Computed values

formula	symmetry	method	result
NaLiYb2F8	Cmcm	DFT (r2SCAN)	formation enthalpy -3.79 eV atom⁻¹
monoclinic Pd₈PtZn₂	C2/m	DFT (r2SCAN)	formation enthalpy -0.26 eV atom⁻¹
orthorhombic AuBa₂HfTe₅	Cmc2₁	r2SCAN+rVV10	ρ × λ (worst axis) 808 ×10⁻¹⁶ Ω m²
tetragonal CrFe₃Ir₁₂	P4/mmm	DFT (r2SCAN)	Cr-site μ_spin magnitude (incl. SOC) 2.19 μB; Fe-site μ_spin magnitude (incl. SOC) 3.19 μB; total spin moment (SOC included) 2.44 μB per formula unit